Formula & Space group & Case & Functional & Remark & Result \\
\hline
wurtzite GaN & - & N interstitial complexed with a N interstitial (N_i–N_i), in the q = +2 charge state & DFT (r2SCAN) & such values missed their lab check & initial-state N 1s ΔBE referenced to the defect-free host (1 atom, distance to defect center 0.6 Å, algebraic minimum over 2 nonequivalent sites at that distance) 4.70 eV; initial-state N 1s core-level shift (CLS, binding-energy scale) from pristine bulk for one atom in the shell 0.6 Å from the defect center, higher in value of the shell's 2 site classes 4.78 eV; N 1s XPS binding energy shift from the pristine host (initial-state approximation, one atom 1.7 Å away from the defect center) 2.25 eV; N 1s XPS binding energy shift from the pristine host (initial-state approximation, one atom 1.8 Å away from the defect center) 2.58 eV; initial-state N 1s core-level binding-energy shift relative to the perfect crystal, averaged over 2 atoms 2.9 Å from the defect center 0.79 eV; initial-state N 1s core-level binding-energy shift relative to the perfect crystal, averaged over 2 atoms 3.1 Å from the defect center 0.78 eV \\
beta-Si3N4 & P63/m & P on Si's site next to interstitial H, charge 0 & DFT (r2SCAN) & such values missed their lab check & initial-state N 1s core-level binding energy shift relative to the pristine crystal, averaged over 2 atoms at 1.7 Å from the defect center (lower value of 2 inequivalent site types at that distance) 0.40 eV; initial-state N 1s core-level shift (CLS, binding-energy scale) from pristine bulk for one atom in the shell 1.7 Å from the defect center, higher in value of the shell's 2 site classes 0.49 eV; N 1s XPS binding energy shift from the pristine host (initial-state approximation, one atom 2.1 Å away from the defect center) -0.44 eV; initial-state Si 2p core-level binding-energy shift relative to the perfect crystal, averaged over 2 atoms 2.8 Å from the defect center 0.18 eV; initial-state Si 2p core-level binding-energy shift relative to the perfect crystal, averaged over 2 atoms 3.0 Å from the defect center 0.05 eV; initial-state Si 2p core-level binding-energy shift relative to the perfect crystal, averaged over 2 atoms 3.1 Å from the defect center 0.04 eV \\
wurtzite AlN & P63mc & interstitial Al, charge -1 & DFT (r2SCAN) & such values missed their lab check & N 1s XPS binding energy shift from the pristine host (initial-state approximation, one atom 3.5 Å away from the defect center) -0.78 eV; initial-state N 1s core-level binding-energy shift relative to the perfect crystal, averaged over 2 atoms 4.0 Å from the defect center -0.72 eV; N 1s XPS binding energy shift from the pristine host (initial-state approximation, one atom 4.2 Å away from the defect center) -0.83 eV \\